DFT results

crystal	case	functional	remark	d<sub>min</sub>(F_ads–Rh_surf) [Å]	maximum bond length r<sub>max</sub>(F–Rh_surf) [Å]	Δz above the uppermost heavy atom of the adsorbate-free surface [Å]
clean (111) surface of rhodium	F atom (bonded to 3 Rh of the surface; one of 2 alike) of reacted NF3 (split into N (on Rh) and 3 × F (on Rh)), surface coverage 1.01 nm⁻²	r2SCAN+rVV10	other products may be lower	2.18	2.27	1.6